Calculated properties

formula & system & theory & remark & lower limit of log10 of the uptake rate on Cl-precovered Cu divided by that on SiO$_{2}$ at 250 °C & lower limit of log10 of the uptake rate on Cl-precovered Cu divided by that on SiO$_{2}$ at 350 °C & upper bound of the common logarithm of the ratio of the uptake rate on Cl-covered Cu to that on SiO$_{2}$ at 250 °C & upper bound of the common logarithm of the ratio of the uptake rate on Cl-covered Cu to that on SiO$_{2}$ at 350 °C \\
\hline
Cu(100), with half a layer of Cl in fourfold hollows (c(2×2)) versus amorphous SiO2 with 4.1 OH per nm² & initial uptake of tricarbonyl(trimethylenemethane)ruthenium with no inhibitor, precursor at 10 Pa & transition-state theory on r2SCAN+rVV10 (no better than guessing on published processes) & this method missed its lab check on sticking probabilities; first steps on ideal surfaces, not a film's selectivity; one patch of a glass that a learned potential made; the limits are for a further step that takes 1 s or no time; the reference surface relaxed to a lower form; the slab has a lower form; this approach missed its lab check on selectivity; uptake on Cl-covered Cu may be too high & -13.9 & -11.3 & -12.4 & -8.1 \\